## InGaZnO4 (amorphous, quench rate = 3 K/ps), O atom (neighbours Ga at 1.88 Å (which has 4 O), Ga at 1.94 Å (4 O), Zn at 2.18 Å (4 O), In at 2.31 Å (5 O); 2.68 Å from the defect) at an O vacancy (charge +2; the missing O was bonded to 1 In, 2 Ga and 1 Zn; nearest metals In at 2.2 Å, Zn at 2.4 Å, Ga at 2.5 Å, Ga at 2.8 Å and In at 3.1 Å), 1 eV broadening, energy scale calibrated to ZnO's measured peak
r²SCAN with half a core hole results
remark: not checked against measurements; a learned potential made the glass
absolute height of the 1st of 3 peaks in the oxygen K-edge absorption spectrum: 1.20 Mb
O K-edge XAS peak cross-section (peak 2 of 3): 0.97 Mb
σ_peak (O K-edge XAS, peak 3 of 3): 0.52 Mb